Calculated properties

O vacancy in the vicinity of the a-InGaZnO4/a-SiO2 interface (model no. 2), 2.3 Å into the amorphous InGaZnO4 from interface 1, total charge 0, reaction: the O vacancy + H2 → 2 H on its cations by r2SCAN + transition-state theory with a kT/h prefactor (remark: one path at one site in one model; not checked against measurements) -> log10 of the zero-point-corrected forward rate per second (at 125 °C) 3.0, log10 of the zero-point-corrected forward rate per second (at 400 °C) 7.3, log10 of the zero-point-corrected reverse rate per second (at 125 °C) -7.0, log10 of the zero-point-corrected reverse rate per second (at 400 °C) 1.3
a regular Si-O bond near the interface of orthorhombic Hf0.5Zr0.5O2(100) on amorphous SiO2, 0.6 Å into the amorphous SiO2 from interface 1, total charge 0, reaction: Si-O + H2 → Si-H + H-O by HSE06 + transition-state theory with a kT/h prefactor (remark: one path at one site in one model; may include a change elsewhere in the stack; not checked against measurements) -> log10 of the zero-point-corrected forward rate per second (at 125 °C) -23.3, log10 of the zero-point-corrected forward rate per second (at 400 °C) -8.3, log10 of the zero-point-corrected reverse rate per second (at 125 °C) 5.5, log10 of the zero-point-corrected reverse rate per second (at 400 °C) 8.8
regular gallium-oxygen bond near the interface of amorphous Al2O3 on amorphous In3GaZn2O8, 0.4 Å into the amorphous Al2O3 from interface 1, total charge 0, reaction: Ga-O + HF → Ga-F + H-O by r2SCAN + transition-state theory with a kT/h prefactor (remark: one path at one site in one model; not checked against measurements) -> log10 of the zero-point-corrected forward rate per second (at 125 °C) 9.9, log10 of the zero-point-corrected forward rate per second (at 400 °C) 11.4
an O vacancy near the interface of amorphous Al2O3 on ZnO(11-20), 2.3 Å into the ZnO from interface 1, total charge +1, reaction: H in the O vacancy → the vacancy + H on a nearby anion by HISS + transition-state theory with a kT/h prefactor (remark: one path at one site in one model; not checked against measurements) -> log10 of the zero-point-corrected forward rate per second (at 125 °C) -9.8, log10 of the zero-point-corrected forward rate per second (at 400 °C) -0.3
Ge3≡Ge• dangling bond near the SiO2/Ge(001) interface, 1.1 Å into the Ge from interface 2, total charge 0, reaction: Ge• + H2 → Ge-H + H by HSE06 + transition-state theory with a kT/h prefactor (remark: one path at one site in one model; not checked against measurements) -> log10 of the zero-point-corrected forward rate per second (at 125 °C) -4.8, log10 of the zero-point-corrected forward rate per second (at 400 °C) 2.7
regular C-C bond near the SiO2/4H-SiC interface (polar faces, model 4), 1.1 Å into the 4H-SiC from interface 1, the Si face, (0001), of 4H-SiC against SiO2, total charge 0, reaction: C-C + NH3 → C-NH2 + H-C by r2SCAN + transition-state theory with a kT/h prefactor (remark: one path at one site in one model; not checked against measurements) -> log10 of the zero-point-corrected forward rate per second (at 125 °C) -26.8, log10 of the zero-point-corrected forward rate per second (at 400 °C) -10.3, log10 of the zero-point-corrected reverse rate per second (at 125 °C) -10.4, log10 of the zero-point-corrected reverse rate per second (at 400 °C) -0.7
regular Al-O bond near the interface of Al2O3 on As-terminated In0.5Ga0.5As(001), 1.0 Å into the amorphous Al2O3 from interface 1, the upper As-terminated (001) face of In0.5Ga0.5As against Al2O3, total charge 0, reaction: Al-O + H2O → Al-OH + H-O by HISS + transition-state theory with a kT/h prefactor (remark: one path at one site in one model; the bonds that change differ from those named; the reactants have a lower arrangement; not checked against measurements) -> log10 of the zero-point-corrected forward rate per second (at 125 °C) 0.7, log10 of the zero-point-corrected forward rate per second (at 400 °C) 5.9
three-coordinated Si defect (2 × Si, 1 × O neighbors) near the interface of Si(001) with HfO2, 0.6 Å into the Si from interface 2, the lower (001) face of Si against HfO2, total charge +1, reaction: Si-H + H on an anion → bare Si + H2 by HSE06 + transition-state theory with a kT/h prefactor (remark: one path at one site in one model; the reactants have a lower arrangement; this method missed its lab check) -> log10 of the zero-point-corrected forward rate per second (at 125 °C) -5.6, log10 of the zero-point-corrected forward rate per second (at 400 °C) 2.2
Si dangling bond back-bonded to one Ge, one O and one Si near the interface of HfO2/SiO2 on Si0.75Ge0.25(001) pseudomorphically strained to Si, 0.6 Å into the Si0.75Ge0.25 from interface 1, the upper (001) face of Si0.75Ge0.25 against SiO2, total charge 0, reaction: Si• + HF → Si-F + H by HSE06 + transition-state theory with a kT/h prefactor (remark: one path at one site in one model; the released atom ends up bonded, not free; an end point may not be fully relaxed; the reactants have a lower arrangement; not checked against measurements) -> log10 of the zero-point-corrected forward rate per second (at 125 °C) 1.8, log10 of the zero-point-corrected forward rate per second (at 400 °C) 6.6
near-interface regular oxygen atom, a-HfO2 on a-InGaZn4O7, 5.5 Å into the amorphous HfO2 from interface 2, total charge +1, reaction: among the atoms of O-H, a step that breaks O-H, O-Hf, Hf-H and Hf-O and forms Ga-O, O-Hf, O-Hf, Hf-O, Hf-O, Hf-O and O-H by r2SCAN + transition-state theory with a kT/h prefactor (remark: one path at one site in one model; a more direct path may be much lower; not checked against measurements) -> log10 of the zero-point-corrected forward rate per second (at 125 °C) 8.2, log10 of the zero-point-corrected forward rate per second (at 400 °C) 10.4, log10 of the zero-point-corrected reverse rate per second (at 125 °C) -8.7, log10 of the zero-point-corrected reverse rate per second (at 400 °C) 0.4
regular Si-O bond near the interface of SiO2 on Si0.75Ge0.25(001) strained to Si, 0.8 Å into the amorphous SiO2 from interface 1, total charge 0, reaction: Si-O + H2 → Si-H + H-O by RPBE + transition-state theory with a kT/h prefactor (remark: one path at one site in one model; not checked against measurements) -> log10 of the zero-point-corrected forward rate per second (at 125 °C) -27.1, log10 of the zero-point-corrected forward rate per second (at 400 °C) -10.5, log10 of the zero-point-corrected reverse rate per second (at 125 °C) 6.3, log10 of the zero-point-corrected reverse rate per second (at 400 °C) 9.2
a regular Hf-O bond near the interface of amorphous HfO2 on amorphous SiO2, 2.1 Å into the amorphous HfO2 from interface 1, total charge 0, reaction: Hf-O + H2 → Hf-H + H-O by RPBE + transition-state theory with a kT/h prefactor (remark: one path at one site in one model; not checked against measurements) -> log10 of the zero-point-corrected forward rate per second (at 125 °C) -11.1, log10 of the zero-point-corrected forward rate per second (at 400 °C) -1.0, log10 of the zero-point-corrected reverse rate per second (at 125 °C) 10.8, log10 of the zero-point-corrected reverse rate per second (at 400 °C) 11.9
a regular Si-O bond near the interface of SiO2 on Si(001), 0.7 Å into the amorphous SiO2 from interface 1, total charge 0, reaction: among the atoms of Si-O + H2O, a step that breaks O-H and forms Si-O and O-H by HISS + transition-state theory with a kT/h prefactor (remark: one path at one site in one model; a more direct path may be much lower; the reactants have a lower arrangement; not checked against measurements) -> log10 of the zero-point-corrected forward rate per second (at 125 °C) -0.8, log10 of the zero-point-corrected forward rate per second (at 400 °C) 5.1
regular zinc-oxygen bond near the interface of amorphous Al2O3 on amorphous InGa3Zn2O8, 1.6 Å into the amorphous InGa3Zn2O8 from interface 1, total charge 0, reaction: Zn-O + H2O → Zn-OH + H-O by HSE06 + transition-state theory with a kT/h prefactor (remark: one path at one site in one model; the bonds that change differ from those named; not checked against measurements) -> log10 of the zero-point-corrected forward rate per second (at 125 °C) 3.8, log10 of the zero-point-corrected forward rate per second (at 400 °C) 7.7, log10 of the zero-point-corrected reverse rate per second (at 125 °C) 8.6, log10 of the zero-point-corrected reverse rate per second (at 400 °C) 10.6
S vacancy near the interface of amorphous SiO2 on single-layer MoS2, 1.5 Å into the monolayer MoS2 from interface 1, total charge +2, reaction: H in the S vacancy + H on a nearby anion → the vacancy + H2 by HISS + transition-state theory with a kT/h prefactor (remark: one path at one site in one model; the H2 is bound to the site; not checked against measurements) -> log10 of the zero-point-corrected forward rate per second (at 125 °C) 9.7, log10 of the zero-point-corrected forward rate per second (at 400 °C) 11.3
a Ge dangling bond (backed by three Ge) near the interface of GeO2 on Ge(001), 1.5 Å into the Ge from interface 2, total charge 0, reaction: Ge-H → bare Ge + H in a nearby bond by RPBE + transition-state theory with a kT/h prefactor (remark: one path at one site in one model; not checked against measurements) -> log10 of the zero-point-corrected forward rate per second (at 125 °C) -7.7, log10 of the zero-point-corrected forward rate per second (at 400 °C) 0.9, log10 of the zero-point-corrected reverse rate per second (at 125 °C) 7.1, log10 of the zero-point-corrected reverse rate per second (at 400 °C) 9.7